First-principles data

| Crystal | Space group | Functional | Result |
|---|---|---|---|
| YScPd4Al2 | P-6m2 | r2SCAN meta-GGA | states at the Fermi level 0.57 per eV per atom |
| SrPuH2Cl8 | C2/m | r2SCAN+rVV10 | mean Bader basin volume (Sr) 19.6 Å³; mean Bader basin volume (Pu) 18.0 Å³; mean Bader basin volume (H) 3.2 Å³; mean Bader basin volume (Cl) 33.5 Å³ |
| Co2FePdSe6 | R3 | r2SCAN + SOC | orbital moments (spins along c, Fe) 0.079 μB; orbital moments (spins along a, Fe) 0.061 μB |
| La2In2Sn | C2/m | r2SCAN meta-GGA | mean Bader charge (La) 1.34 e; mean Bader charge (In) -0.85 e; mean Bader charge (Sn) -0.97 e |
| EuGa2O(BO3)2 | C2 | r2SCAN meta-GGA | states at the Fermi level per eV per atom of its element (Eu 5d) 0.003; states at the Fermi level per eV per atom of its element (Eu 4f) 1.21; states at the Fermi level per eV per atom of its element (Ga 4s) 0.002; states at the Fermi level per eV per atom of its element (Ga 4p) 0.001; states at the Fermi level per eV per atom of its element (B 2p) 0.001; states at the Fermi level per eV per atom of its element (O 2p) 0.001 |
| La2WC3 | Cmce | r2SCAN meta-GGA | mean Bader charge (La) 1.74 e; mean Bader charge (W) 1.63 e; mean Bader charge (C) -1.70 e |
| ScVSi | P4/nmm | r2SCAN meta-GGA | interband ε2 (0.5 eV) 24; interband ε2 (0.75 eV) 22; interband ε2 (1 eV) 22; interband ε2 (1.25 eV) 28; interband ε2 (1.5 eV) 27; interband ε2 (2 eV) 22 |
| RbHoSe2 | R-3m | r2SCAN+rVV10 | hole mass (in the ab plane) 0.49 m_e; hole mass (along c) 3.5 m_e |